First-principles data

| Compound | Space group | Case | Theory | Calculated band gap [eV] |
|---|---|---|---|---|
| LaLuTe6 (lanthanum lutetium telluride) | - | 2D slab | PBE | 0.00 |
| PtZnO2 (platinum zinc oxide) | P4/nmm, #129 | 2D slab, number of layers: 3 | LDA | 0.66 |